DFT results

formula & symmetry & system & functional & remark & result \\
\hline
Si & - & Br$_{\mathrm{Si}}$, charge state +1, free-carrier scattering neglected, defect concentration 1 × 10²⁰ cm⁻³ & HSE06 (partly with r2SCAN force constants) + T-matrix and Boltzmann transport & the same calculation in r2SCAN missed its lab check on dopants that give free carriers; rough, as its electronic state depends on the k-points & mean phonon-defect scattering rate (1 THz) 0.64 ns⁻¹; mean phonon-defect scattering rate (1.5 THz) 5.3 ns⁻¹; mean phonon-defect scattering rate (2 THz) 310 ns⁻¹; mean phonon-defect scattering rate (3 THz) 90 ns⁻¹; mean phonon-defect scattering rate (4 THz) 170 ns⁻¹; mean phonon-defect scattering rate (6 THz) 120 ns⁻¹ \\
tetragonal Si$_2$W & #139 & free-standing [100] nanowire (d = 1.06 nm), 21 atoms per unit cell, composition W$_7$Si$_{14}$ & RPBE on rescaled r2SCAN geometries & not checked against measurements & excess energy over the bulk crystal (0 K) 0.731 eV/atom; excess energy per nominal surface area (0 K) 2.26 J/m² \\